Calculated properties

an α-In2Se3-type monolayer of AlGaTe3 (Te-Al-Te-Ga-Te from the bottom), the polar form is the one with its fourfold metal below, in a form with sixfold metals and the middle anion centred (AbCaB), on its own relaxed lattice by r²SCAN+rVV10 (remark: not checked against measurements; the gap closes away from the polar form, so it's sensitive to the k-mesh; the polar form is unstable) → ΔE relative to the polar phase 122.97 meV per 5-atom cell
monolayer In2SSe2 in the α-In2Se3 structure with atomic sequence S–In–Se–In–Se from bottom to top, AbBaC stacking (polar) at the polar form's lattice, energy zero at the polar form with the 4-fold metal below by DFT-r2SCAN (remark: not checked against measurements) → ΔE relative to the polar phase 2.96 meV per 5-atom cell
an α-In2Se3-type monolayer of AlInSe2Te (Se-Al-Te-In-Se from the bottom), the polar form is the one with its fourfold metal below, in a form with sixfold metals and the middle anion centred (AbCaB), on its own relaxed lattice by DFT-r2SCAN (remark: not checked against measurements) → ΔE relative to the polar phase 67.32 meV per 5-atom cell
an α-In2Se3-type monolayer of Ga2Se2Te (Se-Ga-Se-Ga-Te from the bottom), the polar form is the one with its fourfold metal below, in a form with the polarity reversed, on its own relaxed lattice by DFT-r2SCAN (remark: not checked against measurements; the gap closes away from the polar form, so it's sensitive to the k-mesh) → ΔE relative to the polar phase 17.96 meV per 5-atom cell